DFT results

beta-trisilicon tetranitride, nearest-neighbor H_i–P_Si pair, charge +1, spin 1/2, about C1 symmetry, nucleus: N with 1 P at 1.66 Å and 2 Si at 1.79 Å, 2.47 Å from the atom with the most spin; r²SCAN on HSE06 geometries (remark: this charge is never the stable one; in a test radical the isotropic part was over 25% off the all-electron value); isotropic hyperfine parameter A_iso of ¹⁴N: 5.03 MHz; b(¹⁴N) in A∥ = a + 2b: 2.27 MHz